DFT results

## triclinic CoP3O9 in No. 2
r²SCAN+U results
electric field gradient Vzz at Co: 13.0 ×10²¹ V/m²
ηQ(Co): 0.04
unsigned quadrupole coupling constant (QCC) of Co: 132 MHz
maximum cobalt nuclear quadrupole resonance (NQR) frequency: 28.2 MHz

## tetragonal YPt6In in No. 123
r²SCAN results
ΔEf: -0.75 eV atom⁻¹

## orthorhombic WAs2 (tungsten diarsenide) in No. 36
r²SCAN results
W 5d projected DOS at the Fermi level (states/eV per W atom): 0.40
As 4s projected DOS at the Fermi level (states/eV per As atom): 0.007
As 4p projected DOS at the Fermi level (states/eV per As atom): 0.049

## La6AsTe3S2 in C2/m
r²SCAN+rVV10 results
reflectance dip wavelength: 610 nm
reflectivity at the dip wavelength: 12 %